Simulation summary

At the PBEsol level, the Pt-Cu compound PtCu3 [C2/m] shows a mean density of states in a window of roughly ±0.4 eV centred on EF of 0.333 states/eV per atom.

According to HISS, Zr6Sn2O [P4/mnc] has a mean density of states in a window of roughly ±0.4 eV centred on EF of 0.457 states/eV per atom.

According to r2SCAN, a Cl-for-Te substitution in A15 Nb3Te (1 of 16 replaced) has a mean density of states in a window of roughly ±0.4 eV centred on EF of 0.512 states/eV per atom.

At the optB86b-vdW level, the calcium iridium silicide Ca2Ir3Si [R-3m] shows a mean density of states in a window of roughly ±0.4 eV centred on EF of 0.662 states/eV per atom.

At the PBEsol level, a neutral missing Sn atom in Mn-Fe-Sn compound MnFe2Sn [R-3m] (supercell of 32 atoms) (remark: doubtful) shows a mean density of states in a window of roughly ±0.4 eV centred on EF of 1.032 states/eV per atom, a spin polarization P close to the Fermi level of -6.27 %, a net spin magnetization integrated over the cell of 15.08 μB and a highest spin moment of any atom of 3.148 μB.

According to WC, the La-Mn-Pt compound La2MnPt9 [P4/mmm] has a mean density of states in a window of roughly ±0.4 eV centred on EF of 0.695 states/eV per atom, a spin polarization P close to the Fermi level of 11.23 % and a highest spin moment of any atom of 3.986 μB.

At the PBEsol level, the zirconium phosphide Zr7P4 [P-1] shows a mean density of states in a window of roughly ±0.4 eV centred on EF of 0.694 states/eV per atom.

According to rMS-RPBEl, a neutral missing Si atom in yttrium gold aluminum silicide Y3AuAl3Si2 [P31m] (supercell of 27 atoms) has a mean density of states in a window of roughly ±0.4 eV centred on EF of 0.433 states/eV per atom.

At the r2SCAN level, a neutral missing O atom (next to 2 Ir and 1 Mo) in molybdenum iridium oxide MoIr3O8 [R-3] (supercell of 24 atoms) shows a mean density of states in a window of roughly ±0.4 eV centred on EF of 0.376 states/eV per atom.

At the HSE06 level, a C-for-N substitution (site 3 of 4) in hafnium titanium nitride Hf6TiN7 [I4/mmm] (C doping level: 14.3%) shows a mean density of states in a window of roughly ±0.4 eV centred on EF of 0.269 states/eV per atom.

At the HSE06 level, Ti2VMoC4 [R3m] shows a mean density of states in a window of roughly ±0.4 eV centred on EF of 0.327 states/eV per atom.

At the r2SCAN+SOC level, a neutral C interstitial defect in hafnium zirconium titanium nitride HfZr2Ti3N6 [P2/m] (supercell of 24 atoms) shows a mean density of states in a window of roughly ±0.4 eV centred on EF of 0.352 states/eV per atom.

At the HSE06 level, a neutral missing Zn atom in La-Zn-Pb compound La5ZnPb3 [P63/mcm] (supercell of 36 atoms) shows a mean density of states in a window of roughly ±0.4 eV centred on EF of 0.809 states/eV per atom.

According to PBEsol, Au8Cu [I4/mmm] has a mean density of states in a window of roughly ±0.4 eV centred on EF of 0.273 states/eV per atom.

At the r2SCAN+rVV10 level, a neutral Ni vacancy (site 2 of 3) in Y2Ni4Ga3Si [P-4m2] (30-atom cell) shows a mean density of states in a window of roughly ±0.4 eV centred on EF of 0.559 states/eV per atom.

According to optB88-vdW, tantalum disulphide [R-3m] has a mean density of states in a window of roughly ±0.4 eV centred on EF of 0.481 states/eV per atom.

At the HSE06 level, a neutral Cu-on-Y antisite defect in Y-Ni-Cu compound Y2Ni2Cu3 [C2/m] (supercell of 28 atoms) shows a mean density of states in a window of roughly ±0.4 eV centred on EF of 0.384 states/eV per atom.

According to r2SCAN, a neutral Sb interstitial in CuPt-ordered InGaSb2 [R3m] (28-atom cell) has a mean density of states in a window of roughly ±0.4 eV centred on EF of 0.129 states/eV per atom.

At the r2SCAN+rVV10 level, a Li-for-Ga substitution in MAX-phase Ta2GaC (1 of 8 replaced) shows a mean density of states in a window of roughly ±0.4 eV centred on EF of 0.328 states/eV per atom.

According to rev-vdW-DF2, a Ca-for-Lu substitution in lutetium copper silicide LuCuSi [P63/mmc] (1 of 8 replaced) has a mean density of states in a window of roughly ±0.4 eV centred on EF of 0.345 states/eV per atom.

At the HSE06 level, Cd substituting for Ga (site 2 of 4) in Sr3Ga8 [C2/m] (1 in 24) shows a mean density of states in a window of roughly ±0.4 eV centred on EF of 0.315 states/eV per atom.

Measurements on Fe3O4 (Fd-3m) find an ordered moment of 3.7 μB (powder, for Fe, 298 K, B (octahedral) site, room temperature uncertain). According to LDA, h-triiron tetraoxide [Cmcm] has a mean density of states in a window of roughly ±0.4 eV centred on EF of 0.553 states/eV per atom and a highest spin moment of any atom of 3.723 μB.

At the r2SCAN+SOC level, a neutral Zr-on-Ca antisite defect in Ca-Zr-Pd compound Ca2ZrPd9 [P4/mmm] (supercell of 24 atoms) shows a mean density of states in a window of roughly ±0.4 eV centred on EF of 0.534 states/eV per atom.

At the HSE06 level, a neutral missing Sn atom (site 1 of 5) in Sn5Ge4Si [Cm] (supercell of 30 atoms) shows a mean density of states in a window of roughly ±0.4 eV centred on EF of 0.190 states/eV per atom.

At the GFN1-xTB (tight binding) level, an In-for-Sn substitution (next to 2 Si and 2 Sn) in Sn2GeSi11 [P1] (1 of 4 replaced) shows a mean density of states in a window of roughly ±0.4 eV centred on EF of 0.098 states/eV per atom.

At the MVS level, Co substituting for Ni in NiSeS [P213] (1 in 8) (remark: doubtful: the average over energy may be far from the value at the Fermi level itself, and can even change the other way) shows a mean density of states in a window of roughly ±0.4 eV centred on EF of 0.723 states/eV per atom.

According to r2SCAN, the Ta-Cu-Au-Zn compound Ta3CuAu2Zn6 [Cmmm] has a mean density of states in a window of roughly ±0.4 eV centred on EF of 0.345 states/eV per atom, an isotropic shear modulus μ (Hill approximation) of 57.66 GPa, a Young's modulus (Voigt–Reuss–Hill average) of 153.5 GPa, a mixing energy relative to TaCuZn2 and TaAuZn2 in the P4/mmm structure of -4.883 meV/atom, a Poisson's ratio (Voigt–Reuss–Hill average) of 0.331 and an isotropic aggregate VP of 4.247 km s⁻¹.

According to PBEsol, Li substituting for Zn in W2Ir3Zn [P4/mmm] (1 in 4) has a mean density of states in a window of roughly ±0.4 eV centred on EF of 0.514 states/eV per atom.

According to HSE06, a neutral Ta vacancy in Ta2Nb5 [I4/mmm] (35-atom cell) has a mean density of states in a window of roughly ±0.4 eV centred on EF of 1.112 states/eV per atom.

According to r2SCAN, the Mn-Fe-Co-Al compound Mn2FeCoAl2 [P4mm] (remark: doubtful: the cell isn't fully relaxed) has a mean density of states in a window of roughly ±0.4 eV centred on EF of 0.459 states/eV per atom, a spin polarization P close to the Fermi level of -24.14 %, a highest spin moment of any atom of 3.611 μB and a mixing energy relative to MnFeAl and MnCoAl in the P4/nmm structure of -109.4 meV/atom.

At the r2SCAN level, the barium strontium tantalum oxide Ba2SrTaO6 [P21/c] shows a mean density of states in a window of roughly ±0.4 eV centred on EF of 0.982 states/eV per atom.

At the r2SCAN+D3(BJ) level, the zirconium gallium nitride Zr2GaN [R3m] shows a mean density of states in a window of roughly ±0.4 eV centred on EF of 0.364 states/eV per atom.